Computed values

OH-terminated amorphous SiO2 (4.1 OH nm⁻²), reaction O-H* + Zr(NMe2)4 → O-Zr(NMe2)3* + HNMe2 (Zr(NMe2)4 = tetrakis(dimethylamido)zirconium) at a full inhibitor layer of acetic acid (bound by AcOH + OH* → C2H3O2* + H2O; 3.4 per nm²), less one molecule per cell,, slab cell with a surface area of 1.45 nm²
functional: rev-vdW-DF2//r2SCAN+rVV10
remark: not checked against measurements; one patch of a glass that a learned potential made; the slab has a lower form
reaction energy (from the separated reactants to the adsorbed products): -2.14 eV
reaction energy (from the separated reactants to the separated products): -1.35 eV